Computed values

| crystal | case | functional | remark | result |
|---|---|---|---|---|
| acid dissociation [Ru(NH3)4(H2O)2]²⁺ ⇌ [Ru(NH3)4(OH)(H2O)]⁺ + H⁺ in water | - | DLPNO-CCSD(T)/CBS//B3LYP-D4 plus ωB97M-V/SMD solvation with no outer waters and a literature proton hydration energy | the same calculation in ωB97M-V/SMD missed its lab check; the method's mean absolute error on like measurements is 4.4 log units | pKa at 25 °C 15.2 |
| gas-phase dissociative electron attachment e⁻ + ScH(OMe)2 → Sc(OMe)2⁻ + H | - | ωB97M-V//ωB97X-D3(BJ) | not checked against measurements | thermochemical threshold energy at 0 K 2.45 eV |
| the gas-phase dissociative ionization e⁻ + OsOCl → OsCl⁺ + O + 2 e⁻ | - | r2SCAN-D4//ωB97X-D3(BJ) | not checked against measurements | thermochemical threshold energy at 0 K 14.93 eV |
| rutile TiO2 supercell (12 formula units) with 2 Mg and 4 Ta substituting for Ti atoms | lowest arrangement found, stress-free, space group Cmmm, the ideal rutile cell's axes a ≤ b | PBEsol on r2SCAN+rVV10 geometries | not checked against measurements | mean Born effective charge of Ta along a 7.86 e; mean Born effective charge of Ta along b 7.86 e; mean Born effective charge of Ta along c 7.01 e; mean Born effective charge of O along a -2.91 e; mean Born effective charge of O along b -2.91 e; mean Born effective charge of O along c -3.22 e |